{"formula": "copper gallium scandium selenide Cu₂GaScSe₄", "sg": "I4̄", "xc": "DFT (PBEsol)", "density [g/cm³]": 5.130, "mean distance to the nearest neighbour [Å]": 2.423, "lattice constant a [Å]": 5.605, "lattice constant c [Å]": 11.49, "mean distance from the Sc site to its 4 nearest neighbours [Å]": 2.568}
{"formula": "MnTe", "sg": "P63/mmc", "xc": "DFT (PBEsol)", "density [g/cm³]": 7.170, "mean distance to the nearest neighbour [Å]": 2.766, "lattice constant a [Å]": 3.971, "mean distance from the Te site to its 6 nearest neighbours [Å]": 2.766, "experimental value": "a = 4.12, c = 6.69 Å (NiAs type); MnTe (hexagonal, P63/mmc): density = 6 g/cm³ (298 K)"}